Simulation summary

formula	system	method	remark	adiabatic electron affinity [eV]
gaseous AgO	name: silver monoxide	B2GP-PLYP-D3(BJ)//ωB97X-D3(BJ)	this method's mean absolute error is over its lab check's limit	1.26
gaseous AuBr	name: gold monobromide	B2GP-PLYP-D3(BJ)//ωB97X-D3(BJ)	this method's mean absolute error is over its lab check's limit	2.12